Computed values

DFT-r2SCAN run on Ca6IrAu2 [P21/c], 197Au Mössbauer spectrum finished: Mössbauer quadrupole splitting of gold = 0.94 mm/s, zz component of the Au electric-field-gradient tensor in its principal axis system = 8.02 ×10²¹ V/m², asymmetry parameter of the electric field gradient at Au = 0.84
r2SCAN+SOC run on SrInAsO [P63mc] finished: intrinsic σ/τ at 600 K = 9.4e-06 ×10¹⁸ per Ω m s
r2SCAN+SOC run on rhombohedral Sc2Fe3Ga intermetallic [R-3m] finished: orbital moment per Fe atom (M ∥ c) = 0.052 μ_B, Fe orbital moment for magnetization along the a axis = 0.044 μ_B
r2SCAN+rVV10 run on monoclinic barium iridium germanide (Ba2IrGe) [Cm] finished: magnetic moment per atom = 0.00 Bohr magnetons per atom
r2SCAN+rVV10 run on Sb(0001) on a Mg-terminated KMgF3(001) (cubic perovskite structure) substrate finished: interfacial separation = 3.09 angstrom
DFT-r2SCAN run on rhombohedral Ga2CaAs2O7 [R32] finished: square root of the c-axis mean-square displacement (MSD) of Ca at 298 K = 0.099 angstrom, rms displacement of Ca perpendicular to c at 298 K = 0.098 angstrom, square root of the c-axis mean-square displacement (MSD) of Ga at 298 K = 0.104 angstrom, rms displacement of Ga perpendicular to c at 298 K = 0.086 angstrom, square root of the c-axis mean-square displacement (MSD) of As at 298 K = 0.097 angstrom, rms displacement of As perpendicular to c at 298 K = 0.091 angstrom
r2SCAN+SOC run on tetragonal V2Co9Ga intermetallic [P4/mmm] finished: magnetic anisotropy constant K = -0.54 MJ/m³, magneto-crystalline anisotropy energy E_MCA = -0.041 meV per magnetic atom
DFT-r2SCAN run on CoSb2-type IrN2, 193Ir Mössbauer effect finished: Mössbauer quadrupole splitting of iridium = -4.58 mm/s, zz component of the Ir electric-field-gradient tensor in its principal axis system = -27.8 ×10²¹ V/m², asymmetry parameter of the electric field gradient at Ir = 0.66
r2SCAN+SOC run on cubic V6FeSn intermetallic [Pm-3] finished: orbital moment per Fe atom (M ∥ c) = 0.040 μ_B, Fe orbital moment for magnetization along the b axis = 0.039 μ_B
DFT-r2SCAN run on BaAu3Si [R3m] finished: zz component of the Au electric-field-gradient tensor in its principal axis system = -35.6 ×10²¹ V/m², asymmetry parameter of the electric field gradient at Au = 0.35
r2SCAN+rVV10 run on cubic FeS2(100)/tetragonal AlInP2(001) [zincblende (100)] finished: work of separation per unit area = 1.55 J m⁻², interface dipole potential step ΔV = -0.01 eV
r2SCAN+rVV10 run on rhombohedral bismuth iridium bromide (Bi7IrBr12) [R-3m] finished: zz component of the Ir electric-field-gradient tensor in its principal axis system = -0.70 ×10²¹ V/m², asymmetry parameter of the electric field gradient at Ir = 0.00, Ir quadrupolar coupling constant CQ (absolute value) = 13.9 MHz, maximum iridium nuclear quadrupole resonance (NQR) frequency = 6.95 MHz
DFT-r2SCAN run on monoclinic calcium iridium arsenide (Ca3Ir2As4) [C2/m], 193Ir Mössbauer effect finished: Mössbauer quadrupole splitting of iridium = 1.18 mm/s, zz component of the Ir electric-field-gradient tensor in its principal axis system = 7.12 ×10²¹ V/m², asymmetry parameter of the electric field gradient at Ir = 0.70
r2SCAN+SOC run on orthorhombic Sr3In5 intermetallic [Cmcm] (remark: The undoped crystal's own electrons and holes change the coefficient by 10 μV/K or more up to 10²¹ per cm³ at 300 K, up to 10²¹ at 600 K and up to 10²¹ at 900 K, and the second set's often at heavier doping and lower temperature too. Those values hang on the overlap, and on giving electrons and holes the same relaxation time. r2SCAN can close a real gap. HSE06 gives these bands no gap) finished: Sa (undoped, 300 K) = 2 μV/K, thermoelectric power of the undoped crystal parallel to the b axis at 600 K = 6 μV/K
r2SCAN+SOC run on monoclinic Fe4Rh2Pd5 intermetallic [C2/m] finished: magnetic anisotropy constant K = 0.27 MJ/m³, magneto-crystalline anisotropy energy E_MCA = 0.064 meV per magnetic atom, anisotropy field Ba = 0.54 T
r2SCAN+rVV10 shifted to the HSE06 gap run on triclinic C11H17Br2InN4OS [P-1] finished: Abbe coefficient = 4.2
r2SCAN with HSE06 band edges run on triclinic strontium bismuth vanadium oxide (Sr2BiV3O11) [P-1], substitutional Mn impurity at the vanadium site, site 2i at 0.14 0.11 0.84, in the growth that favours it most finished: formation energy with the Fermi level at midgap = 1.19 eV
DFT-r2SCAN run on Zn2NF [Pna21] finished: root mean square displacement (RMSD) of Zn along the crystallographic a axis at 298 K = 0.116 angstrom, r.m.s. amplitude of vibration of zinc parallel to the b axis at 298 K = 0.123 angstrom, square root of the c-axis mean-square displacement (MSD) of Zn at 298 K = 0.113 angstrom, root mean square displacement (RMSD) of N along the crystallographic a axis at 298 K = 0.096 angstrom, r.m.s. amplitude of vibration of nitrogen parallel to the b axis at 298 K = 0.115 angstrom, square root of the c-axis mean-square displacement (MSD) of N at 298 K = 0.101 angstrom
r2SCAN+rVV10 run on Al(001) on LiCl(001) (rock salt structure) finished: interfacial separation = 3.60 angstrom
DFT-r2SCAN run on Co2Si/GaP(001) Schottky contact finished: interface energy E_int = 1.37 J m⁻²
r2SCAN+rVV10 with HSE06 band edges run on P21/c LaTaO4(001) on Pbca ZnAs(010) finished: valence band offset Ev(LaTaO4) − Ev(ZnAs) = -3.00 eV, conduction band offset Ec(LaTaO4) − Ec(ZnAs) = 1.07 eV
DFT-r2SCAN run on CaCuSi4O10 [P4/ncc], at 300 K finished: lattice thermal conductivity κL in the a direction = 2.9 W/m·K, phonon thermal conductivity along b = 2.9 W/m·K
DFT-r2SCAN run on tetragonal Nb2VPd9 intermetallic [P4/mmm] finished: zz component of the Nb electric-field-gradient tensor in its principal axis system = 0.38 ×10²¹ V/m², asymmetry parameter of the electric field gradient at Nb = 0.00, Nb quadrupolar coupling constant CQ (absolute value) = 2.92 MHz, maximum niobium nuclear quadrupole resonance (NQR) frequency = 0.486 MHz, zz component of the V electric-field-gradient tensor in its principal axis system = 1.59 ×10²¹ V/m², asymmetry parameter of the electric field gradient at V = 0.00
DFT-r2SCAN run on monoclinic La3Mg3Co2 intermetallic [C2/m] finished: ⟨μ_spin(Co)⟩ including induced moments = 0.52 μ_B
DFT-r2SCAN run on orthorhombic Ru3PtAl4 intermetallic [Pmmm] finished: zz component of the Pt electric-field-gradient tensor in its principal axis system = 19.6 ×10²¹ V/m², asymmetry parameter of the electric field gradient at Pt = 0.30
r2SCAN+SOC run on monoclinic gadolinium bismuth oxide (GdBiO4) [C2/c] finished: Gd orbital moment for magnetization along [−0.19 0 1] = 0.013 μ_B, Gd orbital moment for magnetization along the b axis = 0.014 μ_B
r2SCAN+SOC run on Li2B2Se5 [C2/c] finished: Seebeck coeff. (intrinsic, 2nd most conductive direction, 900 K) = -205 μV/K
r2SCAN with HSE06 band edges run on Bi/Cd2SeTe(001) Schottky contact (remark: this method failed a lab check: a barrier's change between two contacts on one III–V crystal; this method failed a lab check: a barrier's change between two nitrides or other such compounds on Si or Ge) finished: n-type Schottky barrier = 0.35 eV
DD-RSH-CAM run on Al2BiSb [I-42d], Sb on Al's site finished: (-2/-1) level relative to the valence band maximum = 1.35 eV, (-2/-1) level's depth below the conduction band minimum = 0.00 eV
r2SCAN+rVV10 run on W0.5Mo0.5Se2/BiITe vdW heterojunction finished: potential step due to the interface dipole = 0.004 eV
r2SCAN+rVV10 run on Co(0001) on a SiO2(111) (α-cristobalite structure) substrate (remark: this method failed a lab check: a work of adhesion's change between two substrates) finished: interface separation energy = 0.29 J m⁻², min(W_sep, 2γ_metal) = 0.29 J m⁻², contact angle θ = 152 °; vs experiment: Co on SiO2: work of adhesion = 0.901 J/m² (1803 K, liquid metal, in Ar, sessile drop)
DFT-r2SCAN run on amorphous W74Pt19Al7 (remark: a learned potential made the glass) finished: modulus of elasticity = 171.192 GPa